HSE run on ordered Sn0.75Ge0.25O2 in Immm, #71, -2.4% biaxial strain in (001), no Poisson relaxation finished: theoretical energy band gap = 3.63 eV
MVS run on TaTi2Se6 in C2/m finished: theoretical energy band gap = 0.00 eV
CAM-B3LYP run on alpha-tetrathiafulvalene (C6H4S4) in P21/c, at 0.5 GPa finished: theoretical energy band gap = 5.09 eV
HSE06+D3 run on MgO2Sn in Imma, #74 finished: theoretical energy band gap = 2.42 eV
r2SCANh run on Rb2MnF6 in P63mc, spins ferromagnetic finished: theoretical energy band gap = 4.98 eV
HSE run on CoCu3Sc4 in P4/mmm, #123, under biaxial strain of -2.4% in the (001) plane finished: theoretical energy band gap = 0.00 eV
rev-vdW-DF2 run on C5N4 in R3c, #161, under biaxial strain of +1% in the (11-20) plane finished: theoretical energy band gap = 5.67 eV
HSE run on nickel(II) telluride (NiTe) in I4/m, #87 finished: theoretical energy band gap = 0.00 eV